Sn2Ge3Te5 (#8), +0.8% (001) biaxial strain
functional: PBE
strain energy Es: 0.799 meV per atom
average in-plane stress (σxx + σyy)/2 (tensile > 0): 0.570 GPa

AlGa2N3 (#71), -1% [001] uniaxial strain
functional: CHGNet 0.3.0 (machine-learned potential)
strain energy Es: 0.453 meV per atom
uniaxial stress (tension positive): -1.368 GPa

Al2PAs (P-4m2), +1.2% biaxial strain in the (001) plane
functional: optB86b-vdW
strain energy Es: 2.145 meV per atom
average in-plane stress (σxx + σyy)/2 (tensile > 0): 1.333 GPa

Sr3Ru2SnO9 (Cmmm), -1.5% biaxial strain in the (001) plane
functional: MACE-MPA-0 (machine-learned potential)
strain energy Es: 4.926 meV per atom
average in-plane stress (σxx + σyy)/2 (tensile > 0): -4.163 GPa

LaYSc2O6 (P-3m1), +3.6% shear strain between [11-20] and [0001]
functional: MACE-MPA-0+D3(BJ) (machine-learned potential)
strain energy Es: 4.608 meV per atom
shear stress: 2.872 GPa

In2AlN3 (Cmc21), -3% uniaxial strain along [010]
functional: RPBE
strain energy Es: 7.222 meV per atom
uniaxial stress (tension positive): -5.242 GPa

In4SbAs3 (P3m1), -0.8% biaxial strain in the (0001) plane
functional: SevenNet-l3i5 (machine-learned potential)
strain energy Es: 1.018 meV per atom
average in-plane stress (σxx + σyy)/2 (tensile > 0): -0.660 GPa

Ta2SrBaO6 (#123), +1.6% [100] uniaxial strain
functional: PBEsol
strain energy Es: 2.826 meV per atom
uniaxial stress (tension positive): 4.541 GPa

Al3GaZn2O8 (#8), -3% (010) biaxial strain
functional: MACE-MPA-0 (machine-learned potential)
strain energy Es: 15.62 meV per atom
average in-plane stress (σxx + σyy)/2 (tensile > 0): -8.006 GPa

VLiCs2S4 (#70), +2.4% [010] uniaxial strain
functional: MACE-MPA-0 (machine-learned potential)
strain energy Es: 1.059 meV per atom
uniaxial stress (tension positive): 0.428 GPa

Sc4InAl2N7 (R3m), +0.75% uniaxial strain along [1-100]
functional: PET-OMat-S (machine-learned potential)
strain energy Es: 0.602 meV per atom
uniaxial stress (tension positive): 2.300 GPa

Sb4S3SeTe2, ultrathin sheet, +1.2% in-plane uniaxial strain perpendicular to the shortest lattice vector
functional: PET-MAD-S 1.6+D3(BJ) (machine-learned potential)
strain energy Es: 0.300 meV per atom
σ2D (uniaxial, tensile positive): 0.272 N/m

NbTaY2O8 (#5), -1.5% [001] uniaxial strain
functional: MACE-MPA-0 (machine-learned potential)
strain energy Es: 2.061 meV per atom
uniaxial stress (tension positive): -3.456 GPa

HfSiO4 (#4), -2% (001) biaxial strain
functional: B3LYP+D3(BJ)
remark: doubtful: it includes the strain energy of another functional's geometry
strain energy Es: -3.775 meV per atom

Cu8SbAs3 (#38), +1% equibiaxial strain in (010), other strain components zero
functional: PET-OMAD-S (machine-learned potential)
strain energy Es: 2.308 meV per atom
average in-plane stress (σxx + σyy)/2 (tensile > 0): 2.502 GPa

Ga8P3As3Sb2 (#6), shear strain of +3.6% between the [001] and [010] directions
functional: GFN1-xTB (tight binding)
strain energy Es: 2.210 meV per atom
shear stress: 0.801 GPa